DFT results

CH2CHCHCO(ads) → CHCHCHCO(ads) + H(ads) on the Rh(211) surface was studied in harmonic transition-state theory on rev-vdW-DF2 (remark: this method missed its lab check on barriers), where its log₁₀ of the forward rate constant kf (s⁻¹) at 200 °C equals 8.4, its log₁₀ of the forward rate constant kf (s⁻¹) at 300 °C equals 9.2, its log₁₀ of the forward rate constant kf (s⁻¹) at 400 °C equals 9.7, its log10 kb (s⁻¹ per site, unit coverages) at 300 °C equals 7.3 and its log10 of the reactive uptake coefficient per gas-surface collision at T = 300 °C equals 0.0. Within harmonic transition-state theory on r2SCAN+rVV10//rev-vdW-DF2, the bond-breaking step that turns adsorbed Al(CH2CHCH2)Cl into adsorbed Al(CH2CHCH2) plus chlorine adatom on Al/Ni-terminated NiAl(110) (remark: the same calculation in rev-vdW-DF2 missed its lab check on barriers) is found to have a log₁₀ of the forward rate constant kf (s⁻¹) at 200 °C of 6.4, a log₁₀ of the forward rate constant kf (s⁻¹) at 300 °C of 7.6, a log₁₀ of the forward rate constant kf (s⁻¹) at 400 °C of 8.4 and a log10 kb (s⁻¹ per site, unit coverages) at 300 °C of 11.1. the reaction Ni(tmeda)Cl* → Ni(tmeda)* + Cl* on Si-terminated NiSi2(111) (tmeda: tetramethylethylenediamine) was studied in harmonic transition-state theory on r2SCAN+rVV10//rev-vdW-DF2 (remark: the same calculation in rev-vdW-DF2 missed its lab check on barriers; the barrier may be far too high, as the path may not begin at the reactant's lowest pose), where its log₁₀ of the forward rate constant kf (s⁻¹) at 200 °C equals 8.2, its log₁₀ of the forward rate constant kf (s⁻¹) at 300 °C equals 9.2, its log₁₀ of the forward rate constant kf (s⁻¹) at 400 °C equals 9.9 and its log10 kb (s⁻¹ per site, unit coverages) at 300 °C equals 4.1. the reaction Ta(N(CH3)2)5* + H* → Ta(N(CH3)2)4* + HN(CH3)2* on Al-terminated Al3Ta(110) was studied in harmonic transition-state theory on optB88-vdW//rev-vdW-DF2 (remark: the same calculation in rev-vdW-DF2 missed its lab check on barriers; the saddle is only one stage's, and another may be higher; a lower minimum lies just before the saddle; DFT didn't follow the whole path), where its log10 k_fwd (s⁻¹ per site, unit coverages) at 200 °C equals 3.1, its log10 k_fwd (s⁻¹ per site, unit coverages) at 300 °C equals 4.7 and its log10 k_fwd (s⁻¹ per site, unit coverages) at 400 °C equals 5.9. Within harmonic transition-state theory on rev-vdW-DF2, the reaction CH3CHCH* → CH3CCH* + H* on Mo/N-terminated β-Mo2N(001) (remark: this method missed its lab check on barriers) is found to have a log₁₀ of the forward rate constant kf (s⁻¹) at 200 °C of 10.7, a log₁₀ of the forward rate constant kf (s⁻¹) at 300 °C of 11.1, a log₁₀ of the forward rate constant kf (s⁻¹) at 400 °C of 11.5 and a log10 kb (s⁻¹ per site, unit coverages) at 300 °C of 8.5. Within harmonic transition-state theory on optB88-vdW//rev-vdW-DF2, the reaction CH3CH(CH3)OH* → CH3C(CH3)OH* + H* on Ni(111) (remark: the same calculation in rev-vdW-DF2 missed its lab check on barriers) is found to have a log₁₀ of the forward rate constant kf (s⁻¹) at 200 °C of 4.4, a log₁₀ of the forward rate constant kf (s⁻¹) at 300 °C of 5.9, a log₁₀ of the forward rate constant kf (s⁻¹) at 400 °C of 7.0, a log10 kb (s⁻¹ per site, unit coverages) at 300 °C of 7.5 and a log10 of the reactive uptake coefficient per gas-surface collision at T = 300 °C of -4.0. Within harmonic transition-state theory on RPBE//rev-vdW-DF2, dissociation of adsorbed BH2OC(CH3)(CHC(CH3)(O)) into adsorbed BHOC(CH3)(CHC(CH3)(O)) and an adsorbed H atom on the (10-11) surface of Ru (remark: further bonds break past the saddle) is found to have a log₁₀ of the forward rate constant kf (s⁻¹) at 200 °C of 13.0, a log₁₀ of the forward rate constant kf (s⁻¹) at 300 °C of 13.1, a log₁₀ of the forward rate constant kf (s⁻¹) at 400 °C of 13.1, a log10 kb (s⁻¹ per site, unit coverages) at 300 °C of 10.7 and a log10 of the reactive uptake coefficient per gas-surface collision at T = 300 °C of 0.0. Within harmonic transition-state theory on rev-vdW-DF2, the reaction Ru(C6H6)(chd)* → Ru(cyclo[CCHCHCHCHCH])(chd)* + H* on Ru/Si-terminated CsCl-type RuSi(110) (chd: 1,3-cyclohexadiene) (remark: this method missed its lab check on barriers; the barrier may be too low, as DFT didn't follow the whole path) is found to have a log₁₀ of the forward rate constant kf (s⁻¹) at 200 °C of 8.1, a log₁₀ of the forward rate constant kf (s⁻¹) at 300 °C of 8.9, a log₁₀ of the forward rate constant kf (s⁻¹) at 400 °C of 9.4, a log10 kb (s⁻¹ per site, unit coverages) at 300 °C of -3.4 and a log10 of the reactive uptake coefficient per gas-surface collision at T = 300 °C of -1.7.